r2SCAN + SOC gives orthorhombic lithium bismuth oxide (LiBiO3) (space group Pccn, no. 56) a valence-band spin splitting of 0.00 meV, a spin-splitting parameter α of the valence band of 0.00 eV Å, a magnitude of the conduction-band spin splitting of 0.00 meV and a coefficient α of the linear-in-k spin splitting in the conduction band of 0.00 eV Å.

r2SCAN+rVV10 predicts that monoclinic C6H8CaO7 (space group C2/m, no. 12) has a ∂E_g/∂p of -15.0 meV/GPa, a theoretical band-gap deformation potential dE_g/d ln V of 0.25 eV, a theoretical a_V (lowest direct gap) of 0.25 eV and a bulk modulus (K) of 16.9 GPa.

HSE06 predicts that monoclinic strontium cobalt tantalum oxide (SrCoTaO5) (space group C2/c, no. 15) has a theoretical minimum direct band gap of 2.98 eV and a theoretical energy gap including spin-orbit interaction of 2.90 eV.

r2SCAN gives cubic barium plutonium fluoride (BaPuF6) (space group Fm-3m, no. 225) an abs(m_spin) on Pu (SOC) of 3.40 μ_B and a total spin moment M_spin with spin–orbit coupling (SOC) of 3.85 μB per formula unit.